DFT results

Calculations on N absorbed interstitially just beneath the NiSi(111) surface with Ni/Si termination (axes b < a < c, the most weakly bound atom of an adsorbed layer of 5.2 N atoms/nm² (4 per cell), with the others left on the surface, most stable site 2.15 to 4.3 Å deep) with rev-vdW-DF2 (remark: the layer reconstructs the surface, and other reconstructions may be lower) yield a N height above the topmost atoms of the clean surface of -4.18 Å, a r(N–nearest Si) of 1.74 Å, a r(N–nearest Ni) of 1.99 Å, a d(N–N) to the nearest other atom of the adlayer of 5.80 Å and a net charge on nitrogen (Bader partitioning) of -1.83 e. With ωB97M-V//r²SCAN+rVV10, we obtain for the reaction O-H* + O-AlCl2* → (O)2AlCl* + HCl (later ligand exchange; following O-H* + AlCl3 → O-AlCl2* + HCl; the grafted Al is bonded to one O and one OH of the surface) on amorphous SiO₂ surface with an OH density of 4.1 nm⁻² (1.45 nm² cell) (remark: not checked against measurements; one patch of a glass that a learned potential made; other bonds change too) an overall reaction energy, products separated of 1.80 eV, a pre-desorption reaction energy (to adsorbed products) of 1.04 eV and an E_des of the gaseous product of 0.76 eV. Calculations on tetragonal (P42/nmc) Hf0.75Zr0.25O2 with uncompensated vacancies on 4.69% of the O sites (stress-free, one quasi-random Hf24Zr8O61 cell) with hybrid DFT (HSE06) (remark: the same calculation in r2SCAN+rVV10 missed its lab check; functionals disagree widely) yield a mean static relative permittivity at constant strain of 74.9, a smallest principal component of the clamped static dielectric tensor of 18.0, a middle principal static relative permittivity at fixed strain of 98.9 and a greatest principal value of the static relative permittivity tensor at zero strain change of 107.9. Calculations on hexagonal GaN (gallium(III) nitride) in P6₃mc (wurtzite structure, under a constant hydrostatic tension of 2 GPa, in tension along [2-1-10], other stresses relaxed, stress and strain counted from the hydrostatic state) with DFT (r2SCAN) yield a length of the most stretched Ga–N bond at 0% tensile strain of 1.955 Å, a length of the most stretched Ga–N bond at 1% tensile strain of 1.961 Å, a length of the most stretched Ga–N bond at 2.5% tensile strain of 1.971 Å, a length of the most stretched Ga–N bond at 5% tensile strain of 1.988 Å, a length of the most stretched Ga–N bond at 7.5% tensile strain of 2.007 Å and a length of the most stretched Ga–N bond at 10% tensile strain of 2.028 Å.